{"compound": "β-Si₃N₄(0001) (NH₂: 6.0 nm⁻², NH: 6.0 nm⁻²)", "system": "band of the umbrella of CH3 bonded to N (2 modes per cell) at the reacting site after the step N-Hf(NH2)(NMe2)2* + NH3 → N-Hf(NH2)2(NMe2)* + HNMe2 (earlier: Hf(NMe2)4 binds at N-H and loses NMe2 as HNMe2, then NH3 replaces the grafted group's NMe2 with NH2, releasing HNMe2), in-plane cell area of 1.5 nm²", "method": "rev-vdW-DF2", "remark": "not checked against measurements; the product may have lower forms", "IR band intensity per simulation cell (electric field along the surface normal) [km/mol]": 0.3}
{"compound": "hydroxylated α-cristobalite SiO₂(101) (single silanols, 4.9 OH/nm²)", "system": "band of the rock of CH3 bonded to Si (the 3rd highest in wavenumber of 3 such; one mode per cell) at the reacting site after the step Hf-O-H* + SiMe3(NMe2) → Hf-O-SiMe3* + HNMe2 (earlier: HfCl4 binds at O-H and loses Cl as HCl, then H2O replaces the grafted group's Cl with OH, releasing HCl (three times)), in-plane cell area of 1.6 nm²", "method": "rev-vdW-DF2", "remark": "not checked against measurements; another conformer than in r2SCAN+rVV10; the product may have lower forms", "IR band intensity per simulation cell (electric field along the surface normal) [km/mol]": 0.0}
{"compound": "hydrogen-terminated silicon (100)-(2×1) with one hydrogen atom at each end of every dimer", "system": "band of the bend of SiH bonded to three Si (6 modes per cell) at the reacting site before the step Si-H* + Si(nPr)Cl3 → Si-Si(nPr)Cl2* + HCl, in-plane cell area of 1.2 nm²", "method": "PBEsol", "remark": "not checked against measurements", "IR band intensity per simulation cell (electric field along the surface normal) [km/mol]": 0.4}
{"compound": "amorphous InGaZnO₄ surface carrying 6.9 × 10¹⁴ OH/cm²", "system": "band of the O-H stretch of hydrogen-bonded OH bonded to two Zn (one mode per cell) at the reacting site after the step O-H* + WF6 → O-WF5* + HF, in-plane cell area of 1.2 nm²", "method": "PBEsol", "remark": "not checked against measurements; one small patch, and a learned potential made the glass; the product may have lower forms", "IR band intensity per simulation cell (electric field along the surface normal) [km/mol]": 110}
{"compound": "La₂O₃(0001) (hexagonal, hydroxylated, 10.0 OH/nm²)", "system": "band of the O-H stretch of weakly hydrogen-bonded OH bonded to two La (mixed with the O-H stretch of OH bonded to three La; one mode per cell), in-plane cell area of 1.2 nm²", "method": "PBEsol", "remark": "not checked against measurements; one of several forms of this termination", "IR band intensity per simulation cell (electric field along the surface normal) [km/mol]": 0.1}
{"compound": "Si₀.₅Ge₀.₅(100) in which the dimer Si carries OH and the dimer Ge carries H, alternating sides along the row", "system": "band of the bend of OH bonded to Si (mixed with the Si-O stretch of OH bonded to Si; motion of the slab's own bonds; one mode per cell) at the reacting site before the step O-H* + Hf(NMe2)4 → O-Hf(NMe2)3* + HNMe2, in-plane cell area of 1.2 nm²", "method": "PBEsol", "remark": "not checked against measurements; one random arrangement of the alloy", "IR band intensity per simulation cell (electric field along the surface normal) [km/mol]": 1.3}
{"compound": "bare Ru(0001)", "system": "band of the bend of CH bonded to two C and Ru (mixed with the C-C stretch of CH bonded to two C and Ru; the highest in wavenumber of 6 such; 2 modes per cell) at the reacting site before the step C5H5* + H* → CpH (earlier: CpH dissociates at a bond to H), 1.0 nm² cell", "method": "PBEsol", "remark": "not checked against measurements", "IR band intensity per simulation cell (electric field along the surface normal) [km/mol]": 0.1}
{"compound": "bare Mo(110)", "system": "band of the C-H stretch of CH bonded to two C and Mo (2 modes per cell) at the reacting site after the step C5H5* → C5H4* + H* (earlier: Cp is adsorbed alone), 1.1 nm² cell", "method": "rev-vdW-DF2", "remark": "not checked against measurements; the product may have lower forms", "IR band intensity per simulation cell (electric field along the surface normal) [km/mol]": 0.0}
{"compound": "hydroxylated (1̄11) surface of monoclinic HfO₂ with 2.3 terminal OH/nm² and 2.3 bridging OH/nm²", "system": "band of the bend of OH bonded to Hf and In (the lower in wavenumber of 2 such; one mode per cell) at the reacting site after the step O-H* + InMe3 → O-InMe2* + CH4, in-plane cell area of 1.3 nm²", "method": "PBEsol", "remark": "not checked against measurements; another conformer than in r2SCAN+rVV10; noisy force constants; the product may have lower forms; rough, from few k-points", "infrared intensity per cell, sum of the two in-plane polarizations [km/mol]": 83}